[PBE+U] Fe2Rb3O4 (Fdd2): E_f = -1.5 eV/atom
[PBEsol] BiZr3N (Cmcm) (remark: doubtful: it includes the strain energy of another functional's geometry): E_f = -1.0 eV/atom
[PBE+rVV10L] W5Nb2 (C2/m) (remark: doubtful: it includes the strain energy of another functional's geometry): E_f = 0.0 eV/atom
[PBE] ordered Mg0.5Zn0.5SiO3 (R3): E_f = -2.4 eV/atom
[PBE] In3Ni (P4/mmm): E_f = 0.0 eV/atom
[MACE-MPA-0 (machine-learned potential)] ordered Sn0.25Ge0.5Si0.25O2 (C2/m): E_f = -2.0 eV/atom
[rSCAN] SrCaTi2O6 (Fm-3m) (remark: doubtful: it includes the strain energy of another functional's geometry): E_f = -3.5 eV/atom
[PBE] CrLa2O4 (I4/mmm): E_f = -2.8 eV/atom
[TPSS] IrZrHfP (Pm) (remark: doubtful: it includes the strain energy of another functional's geometry): E_f = -1.1 eV/atom
[PET-OMat-S (machine-learned potential)] TaFeSe4 (P-6m2) (remark: doubtful: it includes the strain energy of another functional's geometry): E_f = -0.5 eV/atom
[PBE+U] MnCaF4 (I4/mcm): E_f = -3.6 eV/atom
[SevenNet-l3i5 (machine-learned potential)] VHfCN (P3m1): E_f = -1.0 eV/atom